First-principles data

r²SCAN+rVV10 predicts that Na3Y3NpTe8 in R-3m has an avg. Bader charge (Na) of 0.85 e, an avg. Bader charge (Y) of 1.87 e, an avg. Bader charge (Np) of 1.72 e and an avg. Bader charge (Te) of -1.24 e.
r²SCAN predicts that CsNi(CN)2Cl in I4/mmm has an avg. Bader charge (Cs) of 0.90 e, an avg. Bader charge (Ni) of 1.07 e, an avg. Bader charge (C) of 0.85 e, an avg. Bader charge (N) of -1.46 e and an avg. Bader charge (Cl) of -0.73 e.
r²SCAN+U predicts that Sr2Np2O7 in P2_1/m has an avg. Bader charge (Sr) of 1.64 e, an avg. Bader charge (Np) of 2.68 e and an avg. Bader charge (O) of -1.24 e.
r²SCAN predicts that YPd5Ag2 in I4/mmm has an avg. Bader charge (Y) of 1.74 e, an avg. Bader charge (Pd) of -0.39 e and an avg. Bader charge (Ag) of 0.11 e.
r²SCAN gives Ca2Y3Sn4 in P2_1/c an avg. Bader charge (Ca) of 1.38 e, an avg. Bader charge (Y) of 1.54 e and an avg. Bader charge (Sn) of -1.85 e.
r²SCAN+rVV10 gives Sr2FeIr in R3m an avg. Bader charge (Sr) of 0.97 e, an avg. Bader charge (Fe) of -0.08 e and an avg. Bader charge (Ir) of -1.87 e.
r²SCAN gives YFe9Al2 in P4/mbm an avg. Bader charge (Y) of 1.67 e, an avg. Bader charge (Fe) of -0.38 e and an avg. Bader charge (Al) of 0.86 e.
r²SCAN+rVV10 gives K2MgPu2Se6 in C2/m an avg. Bader charge (K) of 0.81 e, an avg. Bader charge (Mg) of 1.69 e, an avg. Bader charge (Pu) of 1.84 e and an avg. Bader charge (Se) of -1.17 e.